r²SCAN+rVV10 with independent particles and HSE06's gap, where absorption reaches 1 per μm run on ordered In0.5Ga0.5Se0.5S0.5 in P-6m2, no. 187 finished: photon energy at which the absorption coefficient reaches 1 μm⁻¹ = 1.71 eV
an independent-particle absorption spectrum (r²SCAN, shifted to HSE06's gap) run on Au2Se in Pn-3m, no. 224 finished: photon energy at which the absorption coefficient reaches 1 μm⁻¹ = 3.61 eV, ion-clamped dielectric constant within the independent-particle approximation (IPA) = 6.36, constringence = 11.7, difference in optical absorption threshold between polarizations = 0.00 eV, calculated offset of the absorption edge above E_g = 0.80 eV
r²SCAN with independent particles and G0W0's gap, where absorption reaches 1 per μm run on ordered SnTe0.5Se0.5 in R3m, no. 160 finished: photon energy at which the absorption coefficient reaches 1 μm⁻¹ = 0.17 eV
r²SCAN+rVV10 with independent particles and r²SCAN+rVV10's gap, where absorption reaches 1 per μm run on Rb2NiCl6 in Fm-3m, no. 225 (remark: by direct transitions alone, 0.65 eV above the indirect gap) finished: photon energy at which the absorption coefficient reaches 1 μm⁻¹ = 1.34 eV
r²SCAN with independent particles and HSE06's gap, where absorption reaches 1 per μm run on Hg3TiMoO2F8 in P1, no. 1 (remark: by direct transitions alone, 0.11 eV above the indirect gap) finished: photon energy at which the absorption coefficient reaches 1 μm⁻¹ = 3.42 eV
r²SCAN with independent particles and HSE06's gap, where absorption reaches 1 per μm run on Ba3Si2O4Te3 in R3m, no. 160 (remark: 0.75 eV above the gap) finished: photon energy at which the absorption coefficient reaches 1 μm⁻¹ = 3.58 eV
r²SCAN+rVV10 with independent particles and HSE06's gap, where absorption reaches 1 per μm run on CuAl2Ge2As5 in C2, no. 5, gap: HSE06, wavelength: 589, thickness: 500 (remark: by direct transitions alone, 0.20 eV above the indirect gap) finished: photon energy at which the absorption coefficient reaches 1 μm⁻¹ = 1.41 eV
r²SCAN with independent particles and HSE06's gap, where absorption reaches 1 per μm run on LiCa2NTe in P4/mmm, no. 123 finished: photon energy at which the absorption coefficient reaches 1 μm⁻¹ = 1.63 eV
r²SCAN with independent particles and r²SCAN's gap, where absorption reaches 1 per μm run on SrCd2O3 in R3m, no. 160 finished: photon energy at which the absorption coefficient reaches 1 μm⁻¹ = 1.10 eV
r²SCAN with independent particles and vdW-DF-cx's gap, where absorption reaches 1 per μm run on GaS in R-3m, no. 166 finished: photon energy at which the absorption coefficient reaches 1 μm⁻¹ = 2.00 eV
r²SCAN with independent particles and HSE06's gap, where absorption reaches 1 per μm run on SrHg(SCN)4 in I222, no. 23, gap: HSE06, wavelength: 589, thickness: 500 (remark: by direct transitions alone, 0.17 eV above the indirect gap) finished: photon energy at which the absorption coefficient reaches 1 μm⁻¹ = 3.33 eV
r²SCAN+rVV10 with independent particles and HSE06's gap, where absorption reaches 1 per μm run on Si10N13 in P-6, no. 174 (remark: by direct transitions alone, 0.30 eV above the indirect gap) finished: photon energy at which the absorption coefficient reaches 1 μm⁻¹ = 5.60 eV
r²SCAN+rVV10 with independent particles and HSE06's gap, where absorption reaches 1 per μm run on SnSbSe2Cl in R3m, no. 160 (remark: by direct transitions alone, 0.03 eV above the indirect gap) finished: photon energy at which the absorption coefficient reaches 1 μm⁻¹ = 1.20 eV
r²SCAN with independent particles and HSE06's gap, where absorption reaches 1 per μm run on Cs2SnF6 in P-3m1 finished: photon energy at which the absorption coefficient reaches 1 μm⁻¹ = 8.21 eV
r²SCAN with independent particles and HSE06's gap, where absorption reaches 1 per μm run on K3B6O10Cl in R3m, gap: HSE06, wavelength: 532, thickness: 500 finished: photon energy at which the absorption coefficient reaches 1 μm⁻¹ = 7.02 eV
r²SCAN+rVV10 with independent particles and HSE06's gap, where absorption reaches 1 per μm run on ordered K0.5Na0.5BeF3 in P1, no. 1, gap: HSE06, wavelength: 589, thickness: 500 finished: photon energy at which the absorption coefficient reaches 1 μm⁻¹ = 9.48 eV
r²SCAN with independent particles and HSE06's gap, where absorption reaches 1 per μm run on AgI3 in P-6m2, no. 187, gap: HSE06, wavelength: 589, thickness: 500 finished: photon energy at which the absorption coefficient reaches 1 μm⁻¹ = 2.74 eV
r²SCAN with independent particles and HSE06's gap, where absorption reaches 1 per μm run on RbP4N7 in Pnma, no. 62 (remark: by direct transitions alone, 0.26 eV above the indirect gap) finished: photon energy at which the absorption coefficient reaches 1 μm⁻¹ = 5.58 eV
r²SCAN+rVV10 with independent particles and HSE06's gap, where absorption reaches 1 per μm run on BaS2 in I4/mcm, no. 140 (remark: by direct transitions alone, 0.54 eV above the indirect gap) finished: photon energy at which the absorption coefficient reaches 1 μm⁻¹ = 2.91 eV
r²SCAN with independent particles and HSE06's gap, where absorption reaches 1 per μm run on SrHgO2 in R-3m (remark: by direct transitions alone, 0.40 eV above the indirect gap) finished: photon energy at which the absorption coefficient reaches 1 μm⁻¹ = 4.38 eV
r²SCAN with independent particles and HSE06's gap, where absorption reaches 1 per μm run on Sb4O5 in P3m1, no. 156 (remark: by direct transitions alone, 0.20 eV above the indirect gap) finished: photon energy at which the absorption coefficient reaches 1 μm⁻¹ = 3.11 eV
r²SCAN with independent particles and r²SCAN's gap, where absorption reaches 1 per μm run on Li2Cd3SiAs4 in I-42m finished: photon energy at which the absorption coefficient reaches 1 μm⁻¹ = 0.61 eV
r²SCAN+rVV10 with independent particles and HSE06's gap, where absorption reaches 1 per μm run on tetragonal CsAuCl3 perovskite in I4/mmm (remark: by direct transitions alone, 0.04 eV above the indirect gap) finished: photon energy at which the absorption coefficient reaches 1 μm⁻¹ = 1.03 eV
r²SCAN with independent particles and r²SCAN's gap, where absorption reaches 1 per μm run on AgRa2O3 in C2/m, no. 12 (remark: by direct transitions alone, 0.11 eV above the indirect gap) finished: photon energy at which the absorption coefficient reaches 1 μm⁻¹ = 0.76 eV
r²SCAN+rVV10 with independent particles and G0W0's gap, where absorption reaches 1 per μm run on NaAsTe2 in R-3m (remark: by direct transitions alone, 0.29 eV above the indirect gap) finished: photon energy at which the absorption coefficient reaches 1 μm⁻¹ = 1.52 eV
r²SCAN+rVV10 with independent particles and r²SCAN+rVV10's gap, where absorption reaches 1 per μm run on KScSe2 in R-3m, no. 166, gap: own, wavelength: 589, thickness: 500 (remark: by direct transitions alone, 0.65 eV above the indirect gap) finished: photon energy at which the absorption coefficient reaches 1 μm⁻¹ = 2.35 eV
r²SCAN+rVV10 with independent particles and HSE06's gap, where absorption reaches 1 per μm run on BaSrTh2N4 in P-6m2, gap: HSE06, wavelength: 589, thickness: 500 (remark: by direct transitions alone, 0.24 eV above the indirect gap) finished: photon energy at which the absorption coefficient reaches 1 μm⁻¹ = 1.73 eV
r²SCAN+rVV10 with independent particles and HSE06's gap, where absorption reaches 1 per μm run on RbSnBr3 in R3c, no. 161 finished: photon energy at which the absorption coefficient reaches 1 μm⁻¹ = 2.73 eV
r²SCAN with independent particles and HSE06's gap, where absorption reaches 1 per μm run on Sn2ClF3 in P213, no. 198 finished: photon energy at which the absorption coefficient reaches 1 μm⁻¹ = 4.58 eV
r²SCAN+rVV10 with independent particles and HSE06's gap, where absorption reaches 1 per μm run on RaTeI in P21/c, no. 14 (remark: by direct transitions alone, 0.42 eV above the indirect gap) finished: photon energy at which the absorption coefficient reaches 1 μm⁻¹ = 1.86 eV
r²SCAN with independent particles and rev-vdW-DF2's gap, where absorption reaches 1 per μm run on ordered In0.25Ga0.75Se0.5S0.5 in P3m1, no. 156 finished: photon energy at which the absorption coefficient reaches 1 μm⁻¹ = 1.33 eV
r²SCAN+rVV10 with independent particles and HSE06's gap, where absorption reaches 1 per μm run on ThTiBr8 in I-4, no. 82 (remark: by direct transitions alone, 0.05 eV above the indirect gap) finished: photon energy at which the absorption coefficient reaches 1 μm⁻¹ = 2.62 eV